DFT results

Al3As2Ga3P4 [P-4m2], V_Al^0 center (next to 4 P), 24 atoms/cell / GGA-PBEsol / calculated widest gap near the Fermi level 1.147 eV / calculated gap between filled and empty levels 0.000 eV
Ag4Au4Pt [I4/mmm] / GGA-PBEsol / density of states within about 0.2 eV of the Fermi level 0.276 states/eV per atom
AlV5 [Cmmm] / HSE06 hybrid DFT / volume 13.4 Å³/atom
(010)-oriented AsBa2GeN surface [P2_1/m], 8.4 Å thin film / optPBE-vdW (remark: doubtful: it includes the strain energy of another functional's geometry) / surface energy 0.49 J/m2
Pd5Ti3 [P4/mmm], Sn_Pd center (next to 2 Pd and 8 Ti), 1/20 substitution / HSE06 hybrid DFT / density of states within about 0.4 eV of the Fermi level 0.438 states/eV per atom
Hf6NO [R-3], V_N^0 center, vs. pure elements, 32 atoms/cell / HSE06 hybrid DFT (remark: doubtful: it includes the strain energy of another functional's geometry) / formation energy 3.73 eV
B8 aluminum phosphide, Ru_Al center, 1/18 substitution / r2SCAN meta-GGA / substitution energy 0.14 eV
(10-10)-oriented Al3Nb2Pt surface [P6_3/mmc], 4.5 Å thin film / HSE06 hybrid DFT / calculated band gap 0.00 eV
CoSbZn [F-43m], Sb_i^0 center, 24 atoms/cell / r2SCAN meta-GGA / largest shift of a host atom 2.651 Å
Hf6MnSn2 [P-62m] / BLYP / density of states within about 0.4 eV of the Fermi level 0.930 states/eV per atom
CoPtW [Imm2] / PET-OMat-S (machine-learned potential) / formation energy -0.16 eV/atom
Cu3In2 [P-3m1] / r2SCAN meta-GGA / volume 16.6 Å³/atom
(11-20)-oriented AgAl6NiPt2 surface [P3m1], 6.3 Å thin film / GGA-PBEsol / density of states within about 0.2 eV of the Fermi level 0.402 states/eV per atom
Cu7FeIn2Mg2 [Cmm2], dopants on nearby sites / r2SCAN+rVV10 (remark: doubtful: it includes the strain energy of another functional's geometry) / interaction energy of the pair (negative for attraction) -0.132 eV
(100)-oriented Co3Ni2O8 surface [C2/m], 13.3 Å thin film / r2SCAN meta-GGA / surface energy 0.97 J/m2
Ga2SeTe2 [Cc] / GGA-PBEsol / volume 28.8 Å³/atom